First-principles data

At the rev-vdW-DF2 level, Ga<sub>2</sub>TeSe in P6<sub>3</sub>mc shows a conduction-band effective mass of 0.09 mₑ.